Simulation summary

hexagonal Ca₂Co₁₂P₇ (P6̄, no. 174) was studied in r2SCAN, where its net moment equals 0.4 μB/atom.

Within r2SCAN+rVV10, orthorhombic TlPb₃Se₄ (Cmmm, no. 65) is found to have a net moment of 0.0 μB/atom.

hexagonal CoIr (P6̄m2, no. 187) was studied in r2SCAN, where its net moment equals 1.3 μB/atom.

orthorhombic GdSbTe₃ (Pnma, no. 62) was studied in r2SCAN+rVV10 (remark: the magnetic order is undecided), where its net moment equals 0.0 μB/atom.

Within r2SCAN, cubic Ge₃P₄ (P4̄3m, no. 215) is found to have a net moment of 0.0 μB/atom.

Within HSE06, orthorhombic Zn₃Zr₂O₇ (Cmc2₁, no. 36) is found to have a net moment of 0.0 μB/atom.

Within r2SCAN, monoclinic Ca₃AgSn₃ (C2/m, no. 12) is found to have a net moment of 0.0 μB/atom.

Within HSE06+D3, chalcopyrite ZnSnAs₂ is found to have a net moment of 0.0 μB/atom.

AgFe2V3O12 (P-1) was studied in r2SCAN+U, where its net moment equals 0.0 μB/atom.

orthorhombic NbO₂I (Pnma, no. 62) was studied in r2SCAN+D4, where its net moment equals 0.0 μB/atom.

olivine-type LiInSiO₄ was studied in HSE06, where its net moment equals 0.0 μB/atom.

RbYTe2 (P63/mmc) was studied in r2SCAN, where its net moment equals 0.0 μB/atom.

Within r2SCAN+rVV10, Gd2RuPt (P4/mmm) is found to have a net moment of 3.5 μB/atom.

Within r2SCAN, rhombohedral Sc₃Hf₅N₈ (R3̄m, no. 166) is found to have a net moment of 0.0 μB/atom.

When Tm (phase not stated) is measured, the saturation moment per atom is 7.14 μB (ferromagnetic moment at about 0 K). Sm-type Tm was studied in r2SCAN (remark: 4f moments left out), where its net moment equals 0.0 μB/atom.

monoclinic W₂SbAs₃O₁₂ (Pm, no. 6) was studied in r2SCAN, where its net moment equals 0.0 μB/atom.

Within r2SCAN+rVV10, Rb2CdO2 (Pbcn) is found to have a net moment of 0.0 μB/atom.

Within r2SCAN, tetragonal Li₂InAlTe₄ (I4̄, no. 82) is found to have a net moment of 0.0 μB/atom.

rhombohedral Cd₂TeS (R3m, no. 160) was studied in HSE06+D3, where its net moment equals 0.0 μB/atom.

KNdCdTe3 (Cmcm) was studied in r2SCAN (remark: 4f moments left out), where its net moment equals 0.0 μB/atom.

cubic Hf₄Os₃Ir (Im3̄m, no. 229) was studied in r2SCAN (remark: the magnetic order is undecided), where its net moment equals 0.0 μB/atom.

Within HSE06+D3, Sr2SCl2 (R-3m) is found to have a net moment of 0.0 μB/atom.

Lu2CdS4 (Fd-3m) was studied in r2SCAN, where its net moment equals 0.0 μB/atom.

orthorhombic CaIrGa (Pnma, no. 62) was studied in r2SCAN, where its net moment equals 0.0 μB/atom.